| Compound | Space group | Case | Functional | Mean relative phonon linewidth at 300 K (BTE, machine-learning potential) [%] |
|---|---|---|---|---|
| AgSrLaCl6 | P3 | temperature: 300 | Boltzmann equation in PET-MAD, on a structure that the potential relaxed and DFT didn't | 10.3 |
| CsInO2 | Pna2_1, orthorhombic | temperature: 300 | Boltzmann equation in PET-MAD, on a structure that the potential relaxed and DFT didn't | 11.2 |
| Cs3NaSiO4 | P2_12_12_1, orthorhombic | temperature: 300 | Boltzmann equation in PET-MAD, on a structure that the potential relaxed and DFT didn't | 10.1 |
| AgSr4La3Br18 | P-6, hexagonal | temperature: 300 | Boltzmann equation in PET-MAD, on a structure that the potential relaxed and DFT didn't | 12.0 |
| Ho3BiO3 | C2/m, monoclinic | temperature: 300 | Boltzmann equation in PET-OMat, on a structure that the potential relaxed and DFT didn't | 8.1 |